Crystal	Space group	Case	Method	Remark	Defect formation energy [eV]
Pt11Al5	P2/m	V_Pt^0 center (site 1 of 7), 32-atom simulation cell, Pt-rich chemical potentials	PET-OMAD-S (machine-learned potential)	-	1.7
C15 ScIr2	Fd-3m	Ir_Sc^0 center, 24-atom simulation cell, Ir-rich chemical potentials	DFT (r2SCAN)	-	1.4
NbW3SSe7	Pm	V_W^0 center (site 3 of 3), 24-atom supercell, elemental reference states	r2SCAN+rVV10	-	4.6
La3Si2N3O4	I-4m2	N_i^0 center, 60-atom supercell, elemental reference states	hybrid DFT (HSE06)	doubtful: it includes the strain energy of another functional's geometry	2.3
Ga4N2PAs	Pm	Ga_As^0 center, 32-atom supercell, elemental reference states	DFT-PBEsol	-	0.9
Ti2ZnAl	P4/mmm	Al_Zn^0 center, 32-atom supercell, elemental reference states	MACE-MPA-0 (machine-learned potential)	-	-0.4
CrMnFeGa	F-43m	neutral Cr-on-Mn antisite, 32-atom cell, from the pure elements	PET-OMat-S (machine-learned potential)	-	0.4
SrMgCu10	Pmmm	neutral Cu vacancy (site 2 of 5), 24-atom cell, from the pure elements	DFT-PBEsol	-	1.2
La5Rh2Au	Fmmm	neutral Rh vacancy (site 1 of 2), 32-atom cell, from the pure elements	hybrid DFT (HSE06)	doubtful: it includes the strain energy of another functional's geometry	2.5
In3Al3PAs5	P1	As_In^0 center (site 2 of 3), 36-atom supercell, elemental reference states	SevenNet-l3i5+D3(BJ) (machine-learned potential)	-	1.2
Sn4PtS10	P-3m1	neutral S vacancy (site 4 of 5), 45-atom cell, from the pure elements	r2SCAN+D3(BJ)	-	2.0
HfTiSnS6	Cm	neutral F interstitial, 27-atom cell, from the pure elements	rVV10	-	-2.2